Calculated properties

A neutral vacant Li site (site 5 of 5) in Li8TeSe3O16 [#3] (supercell of 28 atoms) was studied in DFT-PBEsol (remark: doubtful: the cell, or its vacuum, may be too small for this result), where its largest spin moment on one atom equals 0.401 μB.

Within r2SCAN+rVV10, Mg on the Li site in LiNb3O8 (lithium triniobate) [#8] (substituted fraction x = 1/4) is found to have a largest spin moment on one atom of 0.141 μB.